{"formula": "SrPd9As2P3", "sg": "P63/mmc", "xc": "r2SCAN meta-GGA", "formation energy per atom [eV per atom]": -0.58}
{"formula": "Y2In", "sg": "P63/mmc", "xc": "r2SCAN meta-GGA", "spectral width of the hyperbolic region [eV]": 0.00, "C*": 5, "lightness index L*": 73, "a*": 3, "CIE b*": 4, "lowest principal plasma energy [eV]": 2.34}
{"formula": "rhombohedral RbLiPb2Te3", "sg": "R3m", "case": "gap: HSE06, wavelength: 589, thickness: 500", "xc": "r2SCAN+rVV10 with independent particles and HSE06's gap, where absorption reaches 1 per μm", "remark": "by direct transitions alone, 0.07 eV above the indirect gap", "threshold energy hν for an absorption coefficient of 1 per micron [eV]": 2.00}
{"formula": "tetragonal Ti3O5F", "sg": "P4/mmm", "case": "wavelength: 633, thickness: 10", "xc": "DFT (PBEsol)", "CIE b*": -14, "C*": 14, "solar absorptance αs (flat surface) [%]": 59, "light transmittance τv of a layer of thickness 10 nm under daylight illumination [%]": 90, "spectral width of the hyperbolic region [eV]": 1.42, "633 nm reflectivity contrast between light polarizations [points]": 27}
{"formula": "orthorhombic Pt2TeIBr", "sg": "Imm2", "xc": "HSE06 hybrid DFT", "calculated bandgap energy [eV]": 1.14}
{"formula": "hexagonal CaCuP", "sg": "P63/mmc", "xc": "r2SCAN meta-GGA", "mean atomic volume [Å3/atom]": 18.3}
{"formula": "tetragonal NH4GaF4", "sg": "I4/mcm", "xc": "HSE06+D3", "formation energy per atom [eV per atom]": -1.71}
{"formula": "Sr2CaUO6", "sg": "P21/c", "xc": "HSE06 hybrid DFT", "calculated bandgap energy [eV]": 4.14}
{"formula": "cubic TlAuTe", "sg": "P213", "xc": "r2SCAN meta-GGA", "formation energy per atom [eV per atom]": -0.20}
{"formula": "tetragonal PdBeSi3", "sg": "P-4m2", "xc": "r2SCAN meta-GGA", "mean atomic volume [Å3/atom]": 16.5}
{"formula": "monoclinic BaIn2Br4", "sg": "P21/m", "xc": "r2SCAN+rVV10", "density [g/cc]": 4.90, "cohesive energy Ec [eV per atom]": 3.39}
{"formula": "Hf(SO4)2·4H2O", "sg": "Fddd", "xc": "HSE06 hybrid DFT", "calculated smallest valence-to-conduction band separation at the same k-point [eV]": 6.68}